r²SCAN+rVV10 gives Ge(111):H with one H on every top-layer Ge atom, after uptake of 1.6 HF per nm² (surface unit cell of 1.25 nm²) (remark: a rebuilt layer, which a real surface needn't reach; this method missed its lab check on level shifts) a shift of the vacuum level from the unmodified surface, relative to the potential deep in the slab of 0.58 eV.